{"formula": "AlB2-type MgB2", "case": "+1.5% uniaxial strain along [11-20]", "xc": "PET-OMAD-S (machine-learned potential)", "lowest optical phonon at the zone centre (negative if imaginary) [cm⁻¹]": 326.6}
{"formula": "LiCdIrH6", "sg": "F-43m", "xc": "r²SCAN", "calculated band gap [eV]": 3.8}
{"formula": "HfZr2Pd", "sg": "P4/mmm, tetragonal", "xc": "PBEsol", "remark": "without LO-TO splitting", "top optical phonon [cm-1]": 189}
{"formula": "Sc2Cu2GeSn", "sg": "P3m1, trigonal", "xc": "r²SCAN", "density [g/cm³]": 6.385, "mean distance to the nearest neighbour [Å]": 2.611, "lattice constant a [Å]": 4.259, "lattice constant c [Å]": 6.761, "mean distance from the Sc site to its 14 nearest neighbours [Å]": 3.056}